First-principles data

CuO [Cmce] / LDA+U (remark: doubtful: it includes the strain energy of another functional's geometry) / energy relative to the P4/nmm phase: -67.95 meV atom⁻¹
cubic FeSe [Fm-3m, No. 225] / PET-OMat-S (machine-learned potential) (remark: not the ground state; doubtful: it includes the strain energy of another functional's geometry) / energy relative to the P4/nmm phase: 356.7 meV atom⁻¹
trigonal YOF, input structure in space group R-3m / WC (remark: doubtful: it includes the strain energy of another functional's geometry) / energy relative to the P4/nmm phase: -13.33 meV atom⁻¹
zinc-blende AgI, sphalerite-type input structure / GFN1-xTB (tight binding) / energy relative to the P4/nmm phase: -197.8 meV atom⁻¹
ReO3-type WO3 / PET-OMat-S (machine-learned potential) (remark: doubtful) / energy relative to the P4/nmm phase: 0.29 meV atom⁻¹
rhombohedral LaOF [R-3m] / GGA-PBE / energy relative to the P4/nmm phase: 3.91 meV atom⁻¹
tetragonal WS3 [P4/ncc, No. 130] / rVV10 (remark: doubtful: it includes the strain energy of another functional's geometry) / energy relative to the P4/nmm phase: -237.6 meV atom⁻¹